Computed values

formula, symmetry, functional, result
tetragonal RhPt6Ag, P4/mmm, r²SCAN, electron occupation of the 4d subshell per rhodium atom 8.1; EF-referenced center of mass of the occupied Rh 4d partial DOS -2.83 eV; electron occupation of the 5d subshell per platinum atom 9.0; EF-referenced center of mass of the occupied Pt 5d partial DOS -3.30 eV; electron occupation of the 4d subshell per silver atom 9.8; EF-referenced center of mass of the occupied Ag 4d partial DOS -4.44 eV
2H-BaMnO3, P63/mmc, r²SCAN+U shifted to the HSE06 gap, long-wavelength index of refraction 2.16; electronic part of the relative permittivity (εel) 4.68; refractive index at a wavelength of 589 nm 2.24; birefringence in the long-wavelength limit 0.232; birefringence value (Δn) at λ = 589 nm 0.276; reciprocal dispersive power 20